{"formula": "ScGa2N3", "sg": "Imm2", "xc": "vdW-DF-C09", "remark": "doubtful", "hole eff. mass (directional harmonic avg.) [m_0]": 1.305}
{"formula": "Al6PAs5", "sg": "C222", "xc": "r2SCAN meta-GGA", "hole eff. mass (directional harmonic avg.) [m_0]": 0.282}
{"formula": "Mg2ZnCdS4", "sg": "I-4", "xc": "PBEsol+D3(BJ)", "hole eff. mass (directional harmonic avg.) [m_0]": 0.490}
{"formula": "GaB4As4Sb", "sg": "I-4", "xc": "DFT (PBEsol)", "hole eff. mass (directional harmonic avg.) [m_0]": 0.267, "isotropic shear modulus μ (Hill approximation) [GPa]": 93.23, "modulus of elasticity (Hill average) [GPa]": 220.0, "C11 [GPa]": 222.0, "C12 [GPa]": 51.71, "C13 [GPa]": 67.60}
{"formula": "Cd3PbSn2Se4Te2", "sg": "C2", "xc": "HSE06 hybrid DFT", "remark": "doubtful", "hole eff. mass (directional harmonic avg.) [m_0]": 0.193}
{"formula": "Cs2ThBrCl4I", "sg": "I4mm", "xc": "r2SCAN meta-GGA", "hole eff. mass (directional harmonic avg.) [m_0]": 1.347, "highest phonon frequency at q = 0 for the cell used in the calculation [1/cm]": 285.1}
{"formula": "CsRbLi2Se2", "sg": "P4mm", "xc": "r2SCAN meta-GGA", "hole eff. mass (directional harmonic avg.) [m_0]": 0.986}
{"formula": "Al6P5As", "sg": "Pmm2", "xc": "DFT (PBEsol)", "hole eff. mass (directional harmonic avg.) [m_0]": 0.426, "isotropic shear modulus μ (Hill approximation) [GPa]": 44.67, "modulus of elasticity (Hill average) [GPa]": 113.9, "νH": 0.275, "HV (empirical estimate) [GPa]": 6.745}
{"formula": "H6S2IBr", "sg": "R3m", "xc": "r2SCAN+D3(BJ)", "remark": "doubtful: it relaxed to a cell whose proportions differ from the given one's by over 8%", "hole eff. mass (directional harmonic avg.) [m_0]": 0.939, "highest phonon frequency at q = 0 for the cell used in the calculation [1/cm]": 2228, "energy relative to the composition-weighted average of H3SBr and H3SI in their R3m forms [meV atom⁻¹]": 3.203}
{"formula": "In3BP3Sb", "sg": "Amm2", "xc": "AK13", "hole eff. mass (directional harmonic avg.) [m_0]": 0.174}
{"formula": "YLuAl2O6", "sg": "R-3", "xc": "DFT-LDA", "hole eff. mass (directional harmonic avg.) [m_0]": 1.217}
{"formula": "HfZrSn2S8", "sg": "Cm", "xc": "r2SCAN+D3(BJ)+SOC", "remark": "doubtful", "hole eff. mass (directional harmonic avg.) [m_0]": 0.953}